Computed values

ZnTe (F-43m), Cl on Te's site next to P on Te's site, charge 0, Cs symmetry, atom: the defect's P, with 4 Zn as neighbours
functional: r2SCAN meta-GGA
highest single-atom vibrational wavenumber with all other atoms frozen: 335 cm-1
Einstein wavenumber along the intermediate principal axis (all other atoms fixed): 315 cm-1
Einstein wavenumber along the softest principal axis (all other atoms fixed): 287 cm-1

Al7BN8 (Cm), Si on N's site, an ordered alloy, on the 2a site with 1 B + 3 Al neighbours at a mean 1.83 Å
functional: DD-RSH-CAM
remark: a further charge may be stable; this method missed its lab check
most positive stable charge state: 5 e
minimum stable charge state: -1 e

zinc blende GaN with Li on 4.17% of the cation sites and Nb on 4.17% of the cation sites, stress-free, one quasi-random Ga44Li2Nb2N48 cell
functional: HSE06 on r2SCAN+rVV10 geometries
remark: not checked against measurements
highest occupied level relative to that of the wurtzite phase, aligned at the anions: 1.05 eV
conduction band minimum relative to that of the wurtzite phase, anion-aligned: -0.27 eV

2H-WSe₂:Tc (P63/mmc, [Tc] = 6.7×10²⁰ cm⁻³, 4.17% of W sites), bulk van der Waals crystal, ordered neutral dopants, lattice fixed at undoped-host r2SCAN+rVV10 values, mm2 (C2v) site, without spin-orbit coupling
functional: r2SCAN on r2SCAN+rVV10 geometries
remark: not checked against measurements; another form is close in energy, and other methods may prefer it; one dopant per cell can't show mixed charge states
ratio of free-carrier concentration in the host bands to dopant concentration: 0.00

Ru(0001)-(1×1)-H with H in all fcc hollows, C atom (in C12H31MoN4, which has no bond to the surface; bonded to 3 H and N; C-N 1.48 Å; one of 3 alike) of reacted Mo(NtBu)2(NMe2)2 (turned into C12H31MoN4 (with H from the slab, with no bond to the surface)), θ = 0.63 nm⁻²
functional: RPBE ΔSCF on r2SCAN+rVV10 geometries
remark: not checked against measurements; other products may be lower; a charge-transfer final state, so the main line may lie higher
core-level C 1s binding-energy shift (relative to C bonded to 3 H and N in gaseous Mo(NtBu)2(NMe2)2, after adding the adsorbate-free surface's work function): 0.72 eV

atomic indium at the coherent boundary between (111)-oriented Cu and two-layer h-BN, one solute per 0.66 nm² of interface, lattice-matched at 1:1 surface cells with a 0° twist, mismatch strain of 0.7% and 0.7% taken up by BN
functional: r2SCAN+rVV10
remark: not checked against measurements; an idealized interface, with no sites tried inside the BN; includes a transfer of charge that parted faces wouldn't have
E_seg,FS (solute, bulk Cu substitutional site to BN fracture surface, negative if bound): 1.86 eV

bare, unpassivated (110) GaAs, Cl atom (bonded to Al, and to Ga of the surface) of intact adsorbed AlMe2Cl, θ = 0.74 nm⁻²
functional: r2SCAN on r2SCAN+rVV10 geometries
net Bader charge of the chlorine atom in the ground state: -0.77 e
final-state Bader charge of Cl, including the core-hole charge: -0.05 e
Bader electrons gained by the adsorbate upon core-hole creation (overestimates the charge transfer): 0.24

Nb2N (P-31m), Rh migration by the vacancy mechanism, on Nb's site, paired with a vacancy of Nb, rich limits set by the pure elements or spontaneous vacancies, ignoring other compounds
functional: optB86b-vdW on r2SCAN geometries
remark: the same calculation in r2SCAN missed its lab check; diffusion in real samples may be far faster
E_a for diffusion, equilibrium c_v, Nb-rich: 5.55 eV
E_a for diffusion, equilibrium c_v, N-rich: 3.97 eV

a Si dangling bond (backed by two Si and one O) near the interface of HfSiO4 on Si(001), 0.6 Å into the Si from interface 2, the lower (001) face of Si against HfSiO4, total charge 0, reaction: Si• + HCl → Si-Cl + H
functional: r2SCAN meta-GGA
remark: one path at one site in one model; the released atom ends up bonded, not free; an end point may not be fully relaxed; the path dips below its end; not checked against measurements
ΔE = E_final − E_initial: -0.29 eV

cubic magnesia (No. 225), substitutional B impurity at the Mg site paired with a substitutional Li impurity at the Mg site, charge +1, spin 1/2, about Cs symmetry, nucleus: Li with 6 O at 1.99 to 2.26 Å and 1 B at 2.44 Å, part of the defect, 3.85 Å from the atom with the most spin
functional: PBEsol on HSE06 geometries
remark: HSE06, which gave the structure, may spread the hole too far
a_iso(⁷Li): -0.22 MHz
anisotropic ⁷Li hyperfine constant b (A∥ = a + 2b): 0.27 MHz
e²qQ/h for ⁷Li: -0.07 MHz
spin density integrated over the atom's Voronoi cell: 0.000 electrons

hafnon (hafnium orthosilicate), substitutional B impurity at the Si site paired with antisite Si on the Hf sublattice, charge state -1, Cs symmetry
functional: HSE06 at r2SCAN's lattice
⟨d(B–O)⟩ (defect B, 2 neighbors, 96-site cell, 1 k-point): 1.447 angstrom

reaction NiCp(NO)* → Ni(cyclo[CCHCHCHCH])(NO)* + H* on Ni/Si-terminated NiSi(111) precovered with 7.8 Ni per nm², in-plane cell area 1.16 nm²
functional: RPBE//rev-vdW-DF2
remark: it binds differently on the clean surface
ΔΔE_TS (covered − clean, each vs. gas phase): -1.22 eV